Computed values

Task: estimate the ωB97M-V//ωB97X-D3(BJ) result for gaseous GeF(NH2)2 (name: diamidofluorogermanium) (remark: not checked against measurements).
Answer: vertical IP 8.62 eV, ionization energy (adiabatic) 7.09 eV, vertical electron affinity EA_v 1.37 eV, EA_ad 2.19 eV and vertical electron detachment energy of the anion 3.01 eV

Task: estimate the CCSD(T)//ωB97X-D3(BJ) result for gaseous BH(NHMe)2 (name: bis(methylamino)borane).
Answer: vertical IP 8.55 eV

Q: What does PBE0-D3(BJ)//ωB97X-D3(BJ) give for gaseous XeF (name: xenon monofluoride) (remark: not checked against measurements)?
A: The vertical IP is 11.92 eV, the ionization energy (adiabatic) is 10.65 eV, the vertical electron affinity EA_v is 2.77 eV, the adiabatic electron affinity (anion is a weakly bound complex of fragments) is 3.13 eV and the VDE of the anionic complex of weakly interacting fragments is 3.35 eV.

Q: What does r²SCAN-D4//ωB97X-D3(BJ) give for gaseous V(vinyl)Cl3 (name: trichloro(vinyl)vanadium) (remark: not checked against measurements)?
A: The vertical IP is 8.34 eV, the adiabatic ionization energy (rearranged cation) is 8.75 eV, the vertical electron affinity EA_v is 2.62 eV, the EA_ad is 3.06 eV and the vertical electron detachment energy of the anion is 3.38 eV.

Task: estimate the CCSD(T)//ωB97X-D3(BJ) result for gaseous SnH2(OH2) (name: aquadihydridotin) (remark: not checked against measurements).
Answer: vertical IP 8.31 eV, adiabatic ionization energy (AIE) with the cation as a loose complex of fragments 7.12 eV, vertical electron affinity EA_v 0.22 eV, adiabatic electron affinity (anion is a weakly bound complex of fragments) 1.13 eV and VDE of the anionic complex of weakly interacting fragments 1.57 eV

Q: What does r²SCAN-D4//ωB97X-D3(BJ) give for gaseous Se(SiMe3) (name: (trimethylsilyl)selenium) (remark: not checked against measurements)?
A: The vertical IP is 8.53 eV, the ionization energy (adiabatic) is 8.39 eV, the vertical electron affinity EA_v is 2.18 eV, the EA_ad is 2.42 eV and the vertical electron detachment energy of the anion is 2.60 eV.

Task: estimate the B2GP-PLYP-D3(BJ)//ωB97X-D3(BJ) result for gaseous ZnCl(OAc) (name: (acetato)chlorozinc) (remark: not checked against measurements).
Answer: vertical IP 10.80 eV, adiabatic ionization energy (rearranged cation) 10.34 eV, EA_ad 0.82 eV and vertical electron detachment energy of the anion 2.11 eV

Q: What does PBE0-D3(BJ)//ωB97X-D3(BJ) give for gaseous AlCl3(NHMe2) (name: trichloro(dimethylamine)aluminium) (remark: not checked against measurements)?
A: The vertical IP is 10.33 eV and the adiabatic ionization energy (AIE) with the cation as a loose complex of fragments is 9.47 eV.

Task: estimate the PBE0-D3(BJ)//ωB97X-D3(BJ) result for gaseous IrI(CO)3 (name: tricarbonyliodoiridium) (remark: not checked against measurements).
Answer: vertical IP 8.66 eV, ionization energy (adiabatic) 8.62 eV and EA_ad 1.88 eV

Task: estimate the ωB97M-V//ωB97X-D3(BJ) result for gaseous RuOF3 (name: trifluorooxoruthenium) (remark: not checked against measurements).
Answer: vertical IP 11.50 eV, ionization energy (adiabatic) 11.15 eV and vertical electron affinity EA_v 3.09 eV

Task: estimate the PBE0-D3(BJ)//ωB97X-D3(BJ) result for gaseous Ge(OEt)4 (name: tetraethoxygermane) (remark: not checked against measurements).
Answer: vertical IP 9.42 eV and ionization energy (adiabatic) 8.93 eV

Task: estimate the CCSD(T)//ωB97X-D3(BJ) result for gaseous GaBr2 (name: gallium dibromide) (remark: not checked against measurements).
Answer: vertical IP 8.81 eV, ionization energy (adiabatic) 7.80 eV, vertical electron affinity EA_v 2.53 eV, EA_ad 3.17 eV and vertical electron detachment energy of the anion 3.71 eV

Task: estimate the PBE0-D3(BJ)//ωB97X-D3(BJ) result for gaseous OsO3 (name: osmium trioxide).
Answer: vertical IP 11.43 eV

Q: What does ωB97M-V//ωB97X-D3(BJ) give for gaseous PPhCl2 (name: dichloro(phenyl)phosphine) (remark: not checked against measurements)?
A: The vertical IP is 9.48 eV, the ionization energy (adiabatic) is 8.66 eV, the vertical electron affinity EA_v is 0.00 eV, the EA_ad is 1.04 eV and the vertical electron detachment energy of the anion is 3.48 eV.

Task: estimate the B2GP-PLYP-D3(BJ)//ωB97X-D3(BJ) result for gaseous As(OMe)3 (name: trimethoxyarsine) (remark: not checked against measurements).
Answer: vertical IP 9.66 eV and ionization energy (adiabatic) 8.91 eV

Q: What does B2GP-PLYP-D3(BJ)//ωB97X-D3(BJ) give for gaseous TiBr4 (name: titanium tetrabromide)?
A: The vertical IP is 10.49 eV.